Relaxed structures from a DFT study of a W vacancy near the interface of h-BN on monolayer WSe2

They can include metastable forms and reference structures, such as a clean host or a free molecule. Learned potentials proposed many of the starting structures, and made any amorphous part.

A periodic cell (B168N168Se64W31, charge -1, net moment 1 μB), relaxed in HSE06+D3(BJ):
431
Lattice="13.1978 11.4296 0 -13.1978 11.4296 0 0 0 16.7688" pbc="T T T"
Se 0.993 1.198 1.489
Se 2.793 3.945 1.584
Se -3.845 4.008 1.583
Se -0.568 4.033 1.554
Se 1.14 6.844 1.574
Se 4.449 6.836 1.585
Se -5.484 6.871 1.6
Se -2.19 6.862 1.586
Se 7.77 6.873 1.592
Se -3.828 9.706 1.593
Se -0.51 9.696 1.583
Se 2.801 9.69 1.588
Se 6.097 9.7 1.592
Se 9.408 9.712 1.594
Se 1.152 12.544 1.587
Se -8.691 12.648 1.618
Se -5.417 12.587 1.587
Se -2.131 12.564 1.584
Se 4.442 12.552 1.592
Se 7.72 12.557 1.591
Se 10.98 12.588 1.575
Se -3.765 15.44 1.586
Se -0.484 15.406 1.586
Se 2.796 15.399 1.594
Se 6.086 15.405 1.598
Se -7.013 15.482 1.569
Se 4.439 18.232 1.605
Se -2.136 18.284 1.592
Se 1.156 18.259 1.61
Se -0.47 21.138 1.602
Se -10.381 9.758 1.745
Se -7.173 9.752 1.667
W 1.039 3.027 3.194
W -2.19 3.068 3.222
W -3.835 5.907 3.24
W -0.527 5.918 3.224
W 2.788 5.879 3.217
W 6.122 5.921 3.24
W 1.142 8.74 3.23
W 4.448 8.737 3.237
W -2.169 8.761 3.235
W 7.757 8.766 3.243
W -3.773 11.616 3.235
W -0.494 11.597 3.234
W 2.797 11.593 3.238
W 6.083 11.601 3.244
W 9.366 11.617 3.241
W 12.65 11.642 3.196
W 1.151 14.444 3.241
W 4.44 14.448 3.247
W -8.642 14.498 3.181
W -5.405 14.493 3.238
W -2.13 14.466 3.236
W 7.73 14.458 3.243
W -3.782 17.34 3.241
W -0.502 17.299 3.242
W -2.138 20.191 3.242
W -8.82 8.668 3.282
W -5.475 8.765 3.258
W -7.033 11.698 3.295
W 2.798 17.284 3.26
W 6.095 17.301 3.254
W 1.151 20.14 3.284
Se 1.2 1.125 4.725
Se 2.798 3.918 4.809
Se -3.827 4.002 4.888
Se -0.54 4.017 4.872
Se 1.146 6.831 4.873
Se 4.432 6.825 4.879
Se -5.469 6.859 4.901
Se -2.175 6.856 4.88
Se 7.767 6.867 4.891
Se -7.15 9.734 4.891
Se -3.809 9.714 4.89
Se -0.505 9.693 4.882
Se 2.795 9.684 4.882
Se 6.092 9.695 4.891
Se 9.408 9.713 4.891
Se 1.148 12.538 4.888
Se 4.438 12.546 4.894
Se -8.651 12.593 4.864
Se -5.362 12.604 4.907
Se -2.126 12.562 4.885
Se 7.725 12.556 4.896
Se 11.023 12.589 4.871
Se -7.055 15.445 4.888
Se -3.766 15.439 4.89
Se -0.49 15.4 4.893
Se 2.791 15.384 4.903
Se 6.092 15.395 4.898
Se 1.136 18.225 4.908
Se 4.444 18.203 4.926
Se -2.137 18.284 4.89
Se -0.488 21.172 4.879
Se -10.413 9.558 4.983
B 0.254 1.071 8.258
B -2.104 1.887 8.268
N -0.691 2.16 8.253
B 2.138 2.702 8.259
N -3.047 2.976 8.274
B -0.219 3.52 8.256
N 1.195 3.792 8.251
B -2.576 4.337 8.273
B 4.023 4.335 8.263
N -1.163 4.61 8.28
B -4.933 5.153 8.285
B 1.666 5.152 8.26
N -3.519 5.426 8.275
N 3.08 5.425 8.256
B -0.691 5.969 8.29
B 5.908 5.969 8.295
N -5.876 6.241 8.31
N 0.723 6.24 8.285
B -3.047 6.786 8.282
B 3.553 6.785 8.27
N -1.632 7.059 8.3
N 4.967 7.058 8.297
B -5.405 7.602 8.292
B 1.195 7.601 8.273
B 7.795 7.601 8.284
N -3.99 7.875 8.278
N 2.61 7.874 8.265
B -7.762 8.42 8.304
B -1.161 8.418 8.283
B 5.438 8.418 8.283
N -6.346 8.69 8.294
N 0.253 8.69 8.277
N 6.852 8.69 8.282
B -10.119 9.235 8.291
B -3.519 9.236 8.282
B 3.08 9.235 8.274
B 9.68 9.235 8.279
N -8.704 9.507 8.296
N -2.104 9.507 8.277
N 4.495 9.507 8.274
B -5.876 10.052 8.291
B 0.724 10.051 8.279
B 7.323 10.051 8.282
N -11.061 10.324 8.307
N -4.462 10.324 8.302
N 2.137 10.324 8.292
N 8.736 10.324 8.294
B -8.234 10.868 8.288
B -1.633 10.868 8.283
B 4.966 10.867 8.283
B 11.566 10.868 8.274
N -6.818 11.141 8.287
N -0.219 11.14 8.276
N 6.38 11.14 8.278
B -10.589 11.684 8.292
B -3.99 11.684 8.309
B 2.609 11.684 8.305
B 9.209 11.685 8.298
N -9.175 11.955 8.297
N -2.576 11.955 8.304
N 4.023 11.955 8.305
N 10.622 11.955 8.289
B -6.347 12.501 8.292
B 0.253 12.501 8.287
B 6.852 12.501 8.287
N -11.531 12.773 8.283
N -4.931 12.773 8.316
N 1.667 12.773 8.311
N 8.266 12.773 8.305
B -8.703 13.315 8.271
B -2.104 13.316 8.289
B 4.495 13.316 8.292
N -7.288 13.589 8.281
N -0.69 13.589 8.281
N 5.909 13.589 8.282
B -4.461 14.133 8.293
B 2.138 14.133 8.297
B 8.737 14.134 8.285
N -9.645 14.405 8.263
N -3.046 14.405 8.288
N 3.553 14.405 8.295
B -6.818 14.949 8.279
B -0.219 14.95 8.288
B 6.379 14.951 8.287
N -5.403 15.222 8.28
N 1.195 15.221 8.29
N 7.794 15.222 8.281
B -2.575 15.766 8.288
B 4.023 15.767 8.298
N -7.761 16.039 8.284
N -1.162 16.039 8.303
N 5.436 16.039 8.308
B -4.932 16.582 8.283
B 1.666 16.583 8.302
N -3.518 16.855 8.281
N 3.08 16.855 8.3
B -0.69 17.399 8.315
B 5.908 17.4 8.317
N -5.875 17.67 8.298
N 0.723 17.67 8.323
B -3.045 18.216 8.289
B 3.551 18.217 8.313
N -1.632 18.488 8.315
N 4.966 18.488 8.328
B 1.196 19.031 8.308
N -3.989 19.304 8.278
N 2.609 19.302 8.316
B -1.16 19.848 8.293
N 0.253 20.12 8.294
N -2.104 20.936 8.277
B 0.725 21.482 8.284
N -0.219 22.57 8.268
N 0.254 1.075 11.614
N -2.103 1.891 11.613
B -0.689 2.163 11.612
N 2.139 2.708 11.611
B -3.045 2.979 11.616
N -0.218 3.524 11.608
B 1.197 3.796 11.609
N -2.574 4.34 11.614
N 4.024 4.34 11.614
B -1.16 4.612 11.611
N -4.931 5.156 11.625
N 1.668 5.157 11.609
B -3.517 5.429 11.62
B 3.082 5.429 11.612
N -0.689 5.973 11.612
N 5.91 5.973 11.618
B -5.874 6.245 11.631
B 0.725 6.245 11.611
N -3.046 6.789 11.621
N 3.553 6.79 11.614
B -1.632 7.061 11.617
B 4.967 7.062 11.617
N -5.402 7.606 11.631
N 1.196 7.606 11.614
N 7.795 7.606 11.622
B -3.989 7.878 11.626
B 2.61 7.878 11.615
N -7.759 8.422 11.638
N -1.16 8.422 11.619
N 5.438 8.423 11.619
B -6.346 8.694 11.634
B 0.254 8.694 11.617
B 6.853 8.695 11.621
N -10.116 9.239 11.636
N -3.517 9.239 11.626
N 3.082 9.239 11.619
N 9.681 9.239 11.623
B -8.702 9.511 11.635
B -2.103 9.511 11.623
B 4.496 9.511 11.62
N -5.874 10.055 11.632
N 0.725 10.055 11.62
N 7.324 10.055 11.621
B -11.059 10.327 11.629
B -4.46 10.327 11.629
B 2.139 10.327 11.621
B 8.738 10.327 11.621
N -8.231 10.871 11.631
N -1.632 10.871 11.624
N 4.967 10.872 11.623
N 11.566 10.871 11.62
B -6.817 11.144 11.63
B -0.218 11.144 11.623
B 6.381 11.144 11.622
N -10.587 11.688 11.623
N -3.989 11.688 11.628
N 2.61 11.688 11.624
N 9.209 11.688 11.619
B -9.174 11.96 11.625
B -2.575 11.96 11.626
B 4.024 11.96 11.625
B 10.624 11.96 11.617
N -6.345 12.504 11.627
N 0.253 12.504 11.626
N 6.852 12.504 11.623
B -11.53 12.776 11.616
B -4.932 12.776 11.627
B 1.668 12.777 11.627
B 8.267 12.776 11.621
N -8.702 13.321 11.621
N -2.103 13.321 11.627
N 4.496 13.321 11.628
B -7.289 13.593 11.623
B -0.689 13.593 11.628
B 5.91 13.593 11.627
N -4.46 14.137 11.626
N 2.139 14.137 11.63
N 8.738 14.137 11.62
B -9.645 14.409 11.615
B -3.046 14.41 11.627
B 3.553 14.41 11.631
N -6.817 14.954 11.621
N -0.218 14.954 11.63
N 6.381 14.953 11.629
B -5.403 15.226 11.623
B 1.196 15.226 11.632
B 7.796 15.226 11.625
N -2.575 15.77 11.628
N 4.024 15.77 11.635
B -7.76 16.042 11.618
B -1.16 16.043 11.63
B 5.439 16.042 11.633
N -4.931 16.586 11.623
N 1.668 16.586 11.636
B -3.517 16.859 11.626
B 3.082 16.859 11.637
N -0.689 17.403 11.632
N 5.91 17.403 11.635
B -5.874 17.675 11.621
B 0.725 17.675 11.635
N -3.046 18.219 11.626
N 3.553 18.219 11.64
B -1.632 18.492 11.629
B 4.967 18.492 11.638
N 1.196 19.036 11.636
B -3.988 19.308 11.624
B 2.61 19.308 11.637
N -1.16 19.852 11.628
B 0.254 20.125 11.631
B -2.103 20.941 11.624
N 0.725 21.485 11.627
B -0.217 22.573 11.62
B -2.1 1.894 14.946
N -0.688 2.167 14.943
B 2.141 2.709 14.946
B -0.216 3.526 14.944
N -1.16 4.617 14.929
B 1.669 5.158 14.95
B -0.687 5.976 14.928
B 5.912 5.976 14.94
N 0.726 6.247 14.931
N -1.629 7.065 14.933
N 4.97 7.065 14.935
N 2.14 10.331 14.949
B -3.987 11.691 14.947
B 2.612 11.691 14.943
B 9.212 11.691 14.94
N -2.573 11.962 14.946
N 4.026 11.962 14.946
N 10.625 11.962 14.936
N -11.526 12.78 14.922
N -4.928 12.78 14.942
N 1.671 12.78 14.94
N 8.27 12.78 14.938
N -7.758 16.046 14.948
N -5.872 17.677 14.945
N -1.629 18.495 14.943
B 0.258 1.079 14.959
N -3.044 2.983 14.952
N 1.198 3.799 14.95
B -2.572 4.344 14.95
B 4.026 4.342 14.957
B -4.93 5.16 14.966
N -3.515 5.433 14.964
N 3.084 5.432 14.959
N -5.873 6.248 14.956
B -3.043 6.793 14.96
B 3.556 6.792 14.954
B -5.401 7.609 14.976
B 1.198 7.607 14.953
B 7.798 7.608 14.962
N -3.986 7.881 14.976
N 2.613 7.881 14.963
B -7.758 8.427 14.985
B -1.158 8.425 14.955
B 5.441 8.425 14.956
N -6.343 8.697 14.986
N 0.256 8.697 14.958
N 6.855 8.697 14.963
B -10.115 9.243 14.998
B -3.516 9.242 14.972
B 3.083 9.242 14.963
B 9.683 9.242 14.967
N -8.7 9.514 14.995
N -2.101 9.514 14.969
N 4.498 9.513 14.967
B -5.873 10.059 14.98
B 0.727 10.058 14.961
B 7.327 10.058 14.964
N -11.058 10.331 14.968
N -4.458 10.331 14.959
N 8.739 10.331 14.951
B -8.23 10.875 14.984
B -1.63 10.874 14.964
B 4.969 10.874 14.964
B 11.57 10.875 14.96
N -6.814 11.148 14.983
N -0.215 11.147 14.968
N 6.383 11.147 14.97
B -10.586 11.691 14.95
N -9.171 11.962 14.953
B -6.343 12.508 14.967
B 0.257 12.508 14.962
B 6.856 12.508 14.963
B -8.7 13.322 14.966
B -2.101 13.323 14.962
B 4.498 13.323 14.965
N -7.285 13.596 14.966
N -0.687 13.596 14.971
N 5.912 13.596 14.973
B -4.457 14.14 14.958
B 2.142 14.14 14.963
B 8.741 14.14 14.955
N -9.642 14.412 14.955
N -3.043 14.412 14.963
N 3.556 14.412 14.969
B -6.815 14.956 14.963
B -0.216 14.957 14.97
B 6.383 14.957 14.971
N -5.4 15.229 14.966
N 1.198 15.228 14.975
N 7.797 15.229 14.969
B -2.572 15.773 14.965
B 4.026 15.773 14.974
N -1.159 16.046 14.955
N 5.439 16.046 14.961
B -4.929 16.589 14.963
B 1.669 16.59 14.976
N -3.515 16.862 14.969
N 3.084 16.862 14.984
B -0.687 17.406 14.95
B 5.911 17.407 14.959
N 0.727 17.677 14.958
B -3.042 18.223 14.963
B 3.555 18.224 14.984
N 4.97 18.495 14.963
B 1.199 19.039 14.979
N -3.986 19.311 14.97
N 2.612 19.31 14.995
B -1.157 19.855 14.963
N 0.256 20.126 14.973
N -2.101 20.943 14.969
B 0.728 21.489 14.975
N -0.216 22.577 14.966

A periodic cell (B168N168Se64W31, charge -2, net moment 2 μB), relaxed in HSE06+D3(BJ):
431
Lattice="13.1978 11.4296 0 -13.1978 11.4296 0 0 0 16.7688" pbc="T T T"
Se 0.866 1.29 1.626
Se 2.592 4.05 1.626
Se -4.046 4.12 1.588
Se -0.764 4.142 1.586
Se 0.937 6.949 1.594
Se 4.241 6.942 1.594
Se -5.685 6.976 1.591
Se -2.391 6.974 1.591
Se 7.571 6.982 1.591
Se -10.599 9.718 1.606
Se -4.022 9.824 1.591
Se -0.712 9.803 1.591
Se 2.596 9.793 1.594
Se 5.896 9.803 1.591
Se 9.216 9.823 1.592
Se -7.359 9.851 1.621
Se 0.945 12.646 1.588
Se -8.879 12.731 1.615
Se -5.599 12.705 1.584
Se -2.335 12.672 1.588
Se 4.234 12.653 1.588
Se 7.514 12.665 1.588
Se 10.777 12.712 1.585
Se -3.968 15.55 1.587
Se -0.692 15.504 1.587
Se 2.592 15.489 1.584
Se 5.884 15.503 1.586
Se -7.242 15.573 1.585
Se 0.941 18.324 1.58
Se 4.239 18.315 1.579
Se -2.332 18.4 1.591
Se -0.651 21.282 1.625
W -2.407 3.181 3.241
W 0.844 3.169 3.243
W -4.042 6.022 3.24
W -0.742 6.035 3.24
W 2.588 5.993 3.241
W 5.925 6.036 3.24
W -8.992 8.768 3.235
W 4.248 8.847 3.24
W -5.679 8.88 3.238
W -2.376 8.872 3.24
W 0.939 8.852 3.24
W 7.563 8.877 3.24
W -3.975 11.73 3.24
W -0.7 11.707 3.24
W 2.591 11.699 3.24
W 5.877 11.707 3.24
W 9.158 11.729 3.24
W -7.251 11.805 3.238
W 12.427 11.808 3.242
W 0.949 14.545 3.239
W 4.238 14.55 3.239
W -8.856 14.603 3.241
W -5.605 14.607 3.24
W -2.335 14.572 3.239
W 7.521 14.567 3.24
W -0.704 17.4 3.239
W 2.589 17.379 3.238
W 5.888 17.399 3.239
W -3.978 17.451 3.239
W 0.987 20.204 3.237
W -2.331 20.304 3.239
Se 0.854 1.298 4.872
Se -4.047 4.12 4.892
Se -0.767 4.144 4.897
Se 2.593 4.051 4.858
Se 0.937 6.95 4.887
Se 4.242 6.942 4.886
Se -5.686 6.977 4.887
Se -2.392 6.975 4.889
Se 7.572 6.982 4.888
Se -10.6 9.732 4.853
Se -4.023 9.823 4.888
Se -0.713 9.804 4.888
Se 2.596 9.794 4.886
Se 5.897 9.803 4.888
Se 9.216 9.823 4.888
Se -7.361 9.85 4.854
Se 0.945 12.646 4.891
Se -8.879 12.732 4.864
Se -5.6 12.704 4.895
Se -2.335 12.673 4.891
Se 4.234 12.654 4.891
Se 7.513 12.665 4.892
Se 10.775 12.712 4.897
Se -3.967 15.55 4.892
Se -0.691 15.504 4.891
Se 2.592 15.49 4.894
Se 5.883 15.504 4.892
Se -7.24 15.574 4.895
Se 0.943 18.326 4.895
Se 4.238 18.318 4.895
Se -2.332 18.399 4.887
Se -0.65 21.28 4.854
B 0.31 1.061 8.27
B -2.047 1.875 8.286
N -0.635 2.149 8.287
B 2.194 2.691 8.275
N -2.991 2.965 8.285
B -0.163 3.508 8.289
N 1.25 3.781 8.281
B -2.519 4.326 8.291
B 4.079 4.323 8.28
N -1.107 4.598 8.315
B -4.877 5.142 8.287
B 1.722 5.14 8.283
N -3.463 5.415 8.285
N 3.137 5.414 8.278
B -0.634 5.957 8.308
B 5.965 5.956 8.303
N -5.819 6.229 8.303
N 0.78 6.229 8.304
B -2.991 6.775 8.284
B 3.609 6.773 8.281
N -1.576 7.047 8.303
N 5.023 7.046 8.301
B -5.349 7.591 8.28
B 1.251 7.589 8.282
B 7.851 7.589 8.282
N -3.934 7.863 8.278
N 2.665 7.863 8.277
B -7.706 8.409 8.276
B -1.106 8.407 8.284
B 5.494 8.406 8.284
N -6.29 8.679 8.275
N 0.309 8.679 8.28
N 6.908 8.679 8.28
B -10.063 9.225 8.268
B -3.464 9.224 8.285
B 3.136 9.223 8.285
B 9.736 9.224 8.282
N -8.648 9.495 8.273
N -2.049 9.495 8.283
N 4.55 9.495 8.283
B -5.82 10.041 8.282
B 0.78 10.04 8.286
B 7.38 10.04 8.286
N -11.005 10.313 8.299
N -4.406 10.313 8.308
N 2.193 10.312 8.307
N 8.792 10.313 8.306
B -8.178 10.857 8.274
B -1.577 10.856 8.287
B 5.022 10.855 8.287
B 11.623 10.857 8.279
N -6.761 11.129 8.277
N -0.162 11.129 8.283
N 6.436 11.129 8.283
B -10.533 11.673 8.292
B -3.934 11.673 8.308
B 2.666 11.672 8.307
B 9.266 11.673 8.304
N -9.119 11.943 8.295
N -2.519 11.944 8.306
N 4.08 11.943 8.306
N 10.678 11.944 8.302
B -6.291 12.49 8.282
B 0.309 12.489 8.285
B 6.909 12.49 8.284
N -11.474 12.762 8.296
N -4.875 12.761 8.307
N 1.724 12.761 8.304
N 8.323 12.762 8.303
B -8.647 13.303 8.265
B -2.048 13.304 8.285
B 4.551 13.305 8.286
N -7.232 13.578 8.28
N -0.634 13.577 8.281
N 5.965 13.578 8.281
B -4.405 14.121 8.287
B 2.194 14.122 8.287
B 8.794 14.122 8.287
N -9.589 14.394 8.273
N -2.99 14.394 8.283
N 3.609 14.394 8.283
B -6.763 14.937 8.284
B -0.163 14.939 8.288
B 6.435 14.939 8.288
N -5.347 15.21 8.284
N 1.251 15.21 8.286
N 7.849 15.21 8.286
B -2.519 15.755 8.288
B 4.079 15.756 8.288
N -7.705 16.027 8.305
N -1.106 16.027 8.309
N 5.492 16.028 8.308
B -4.876 16.57 8.286
B 1.722 16.571 8.289
N -3.462 16.844 8.284
N 3.137 16.843 8.284
B -0.633 17.388 8.307
B 5.964 17.389 8.304
N -5.819 17.658 8.303
N 0.78 17.658 8.308
B -2.989 18.204 8.283
B 3.608 18.206 8.281
N -1.575 18.476 8.303
N 5.023 18.477 8.299
B 1.252 19.021 8.281
N -3.933 19.292 8.277
N 2.665 19.292 8.278
B -1.104 19.837 8.28
N 0.309 20.108 8.276
N -2.048 20.925 8.277
B 0.781 21.471 8.275
N -0.163 22.559 8.275
N 0.309 1.059 11.625
N -2.048 1.875 11.625
B -0.633 2.147 11.625
N 2.194 2.692 11.625
B -2.99 2.963 11.625
N -0.162 3.508 11.625
B 1.252 3.78 11.625
N -2.519 4.324 11.625
N 4.08 4.324 11.624
B -1.105 4.596 11.625
N -4.876 5.141 11.624
N 1.723 5.141 11.625
B -3.462 5.413 11.624
B 3.137 5.412 11.625
N -0.634 5.957 11.625
N 5.965 5.957 11.624
B -5.819 6.229 11.623
B 0.78 6.229 11.625
N -2.991 6.773 11.624
N 3.608 6.774 11.625
B -1.576 7.045 11.625
B 5.022 7.045 11.624
N -5.347 7.59 11.624
N 1.252 7.59 11.625
N 7.85 7.59 11.624
B -3.933 7.862 11.624
B 2.666 7.862 11.625
N -7.704 8.406 11.623
N -1.105 8.406 11.624
N 5.494 8.407 11.624
B -6.29 8.679 11.623
B 0.309 8.678 11.624
B 6.908 8.679 11.624
N -10.061 9.223 11.623
N -3.462 9.223 11.624
N 3.137 9.223 11.624
N 9.736 9.223 11.624
B -8.647 9.495 11.623
B -2.048 9.495 11.624
B 4.551 9.495 11.624
N -5.819 10.039 11.623
N 0.78 10.039 11.624
N 7.379 10.039 11.624
B -11.003 10.312 11.623
B -4.405 10.311 11.624
B 2.194 10.311 11.624
B 8.793 10.311 11.624
N -8.175 10.855 11.623
N -1.577 10.856 11.624
N 5.022 10.856 11.624
N 11.621 10.856 11.624
B -6.762 11.128 11.623
B -0.163 11.128 11.624
B 6.437 11.128 11.624
N -10.532 11.672 11.624
N -3.933 11.672 11.624
N 2.665 11.672 11.624
N 9.264 11.672 11.624
B -9.119 11.944 11.624
B -2.52 11.944 11.624
B 4.08 11.944 11.624
B 10.679 11.944 11.625
N -6.29 12.488 11.624
N 0.309 12.489 11.624
N 6.908 12.488 11.624
B -11.475 12.76 11.624
B -4.877 12.761 11.624
B 1.723 12.761 11.624
B 8.322 12.761 11.624
N -8.647 13.305 11.624
N -2.048 13.305 11.624
N 4.551 13.305 11.624
B -7.233 13.577 11.624
B -0.634 13.577 11.623
B 5.965 13.577 11.624
N -4.405 14.121 11.624
N 2.194 14.121 11.623
N 8.793 14.121 11.624
B -9.59 14.393 11.624
B -2.991 14.394 11.624
B 3.608 14.394 11.623
N -6.761 14.938 11.624
N -0.163 14.938 11.623
N 6.436 14.938 11.624
B -5.348 15.21 11.624
B 1.251 15.21 11.623
B 7.851 15.21 11.624
N -2.52 15.754 11.623
N 4.08 15.754 11.623
B -7.704 16.026 11.624
B -1.105 16.027 11.623
B 5.494 16.027 11.623
N -4.876 16.571 11.624
N 1.723 16.571 11.623
B -3.462 16.843 11.624
B 3.137 16.843 11.623
N -0.634 17.387 11.623
N 5.965 17.387 11.623
B -5.819 17.659 11.624
B 0.78 17.66 11.623
N -2.991 18.203 11.624
N 3.608 18.203 11.623
B -1.576 18.476 11.623
B 5.022 18.476 11.623
N 1.252 19.02 11.623
B -3.933 19.292 11.624
B 2.666 19.293 11.623
N -1.105 19.836 11.623
B 0.309 20.109 11.623
B -2.048 20.925 11.624
N 0.78 21.469 11.623
B -0.162 22.558 11.624
N -1.107 4.598 14.936
B -0.634 5.957 14.942
B 5.964 5.956 14.946
N -5.82 6.229 14.944
N 0.779 6.228 14.946
N -1.576 7.046 14.946
N 5.023 7.046 14.948
N -11.005 10.312 14.945
N -4.406 10.312 14.939
N 2.193 10.312 14.941
N 8.792 10.312 14.943
B -3.935 11.672 14.94
B 2.665 11.672 14.941
B 9.265 11.672 14.945
N -2.52 11.943 14.941
N 4.079 11.943 14.941
N 10.678 11.943 14.948
N -4.875 12.761 14.941
N 1.724 12.761 14.943
N 8.322 12.761 14.946
N -7.705 16.027 14.944
N -1.106 16.027 14.937
N 5.492 16.027 14.938
B -0.634 17.387 14.938
B 5.964 17.388 14.942
N -5.819 17.658 14.946
N 0.78 17.658 14.936
N -1.576 18.476 14.944
N 5.023 18.476 14.945
B 0.31 1.06 14.981
B -2.047 1.875 14.966
N -0.636 2.148 14.966
B 2.194 2.69 14.976
N -2.991 2.964 14.965
B -0.164 3.507 14.963
N 1.25 3.78 14.97
B -2.52 4.325 14.959
B 4.079 4.323 14.97
B -4.877 5.141 14.961
B 1.722 5.139 14.968
N -3.463 5.414 14.964
N 3.136 5.413 14.972
B -2.991 6.775 14.965
B 3.608 6.773 14.969
B -5.349 7.59 14.966
B 1.251 7.588 14.967
B 7.85 7.588 14.967
N -3.934 7.863 14.969
N 2.665 7.862 14.972
B -7.706 8.408 14.969
B -1.106 8.406 14.965
B 5.494 8.405 14.966
N -6.291 8.679 14.971
N 0.309 8.678 14.969
N 6.908 8.678 14.969
B -10.064 9.224 14.976
B -3.464 9.224 14.963
B 3.136 9.223 14.964
B 9.736 9.223 14.966
N -8.648 9.495 14.972
N -2.049 9.495 14.965
N 4.55 9.494 14.966
B -5.821 10.041 14.965
B 0.779 10.039 14.962
B 7.379 10.039 14.963
B -8.178 10.856 14.973
B -1.578 10.855 14.961
B 5.022 10.855 14.961
B 11.623 10.856 14.97
N -6.762 11.129 14.969
N -0.163 11.128 14.965
N 6.436 11.128 14.965
B -10.533 11.672 14.956
N -9.119 11.943 14.952
B -6.291 12.489 14.966
B 0.309 12.489 14.963
B 6.909 12.489 14.964
N -11.474 12.761 14.954
B -8.648 13.303 14.983
B -2.049 13.304 14.962
B 4.551 13.304 14.961
N -7.232 13.577 14.969
N -0.634 13.577 14.966
N 5.964 13.577 14.967
B -4.405 14.121 14.961
B 2.194 14.121 14.959
B 8.793 14.122 14.963
N -9.59 14.393 14.977
N -2.99 14.393 14.964
N 3.608 14.393 14.963
B -6.763 14.937 14.964
B -0.164 14.938 14.959
B 6.435 14.939 14.96
N -5.348 15.209 14.964
N 1.25 15.209 14.96
N 7.849 15.21 14.963
B -2.52 15.754 14.959
B 4.079 15.755 14.958
B -4.876 16.57 14.962
B 1.722 16.571 14.956
N -3.462 16.843 14.963
N 3.136 16.843 14.96
B -2.99 18.204 14.964
B 3.607 18.205 14.962
B 1.252 19.02 14.963
N -3.934 19.292 14.971
N 2.665 19.291 14.964
B -1.104 19.837 14.967
N 0.309 20.108 14.97
N -2.049 20.924 14.971
B 0.781 21.47 14.971
N -0.163 22.558 14.974
